Sr2GeSe4(010) slab (space group P21/m) by r²SCAN+rVV10 -> surface energy γ 0.41 J/m²
Sr3Ga4O9(01-12) slab (space group R32) by r²SCAN (remark: perhaps lowered by a distortion) -> surface energy γ 0.73 J/m²
Zr3BeP2 (space group Pnma), (101) surface by r²SCAN+rVV10 -> surface energy γ 2.21 J/m²
Ge4Se3S (space group Pmn21), (210) surface by r²SCAN -> surface energy γ 0.17 J/m²
Y12Si5S28(010) slab (space group P1) by r²SCAN+rVV10 -> surface energy γ 0.81 J/m²
PtGa15Ge4Sb8Te4 (space group Cm), (010) surface by r²SCAN+rVV10 -> surface energy γ 0.69 J/m²
SrBiO3(010) slab (space group P21/c) by r²SCAN -> surface energy γ 0.71 J/m²
Nb3Al3C (space group Fd-3m), (110) surface by r²SCAN -> surface energy γ 2.22 J/m²
Nb2NiSi2(112) slab (space group Immm), spin-unpolarized by r²SCAN -> surface energy γ 2.36 J/m²
Li2CdSb(311) slab (space group Fm-3m) by r²SCAN+rVV10 -> surface energy γ 0.60 J/m²
Pr2Ni3P4(112) slab (space group P-4m2), spin-unpolarized by r²SCAN -> surface energy γ 1.18 J/m²
Hf2CuN(010) slab (space group Cmcm) by PBEsol -> surface energy γ 2.13 J/m²